First-principles data

r2SCAN run on InP [F-43m, cubic], compressive loading in the [110] direction, uniaxial stress state (remark: not checked against measurements; approximate; only a few wavevectors were tested) finished: σ_true at first loss of stability (elastic instability) = 15.3 GPa, compressive strain (L0 − L)/L0 at the first loss of stability = 12.9 %
r2SCAN run on TiN [Fm-3m, cubic], (110)[1-10] shear at a constant hydrostatic pressure of 8 GPa, other stress components relaxed, stress and strain relative to the hydrostatic state (remark: not checked against measurements; approximate; only a few wavevectors were tested) finished: true stress at the onset of the first instability (soft phonon mode) = 30.9 GPa, engineering shear strain at which the crystal first becomes unstable = 13.4 %
r2SCAN run on MoSi2 [I4/mmm, tetragonal], structure type C11b, tensile axis [001], superposed hydrostatic tension held at 2 GPa, other stresses relaxed, hydrostatic state taken as zero stress and strain (remark: not checked against measurements; approximate; only a few wavevectors were tested) finished: true stress at the onset of the first instability (soft phonon mode) = 30.5 GPa, tensile engineering strain at first instability = 9.8 %
r2SCAN run on CdTe [F-43m, cubic], tensile loading in the [100] direction, uniaxial stress state (remark: not checked against measurements; approximate; only a few wavevectors were tested) finished: σ_true at first loss of stability (elastic instability) = 10.7 GPa, tensile engineering strain at first instability = 30.0 %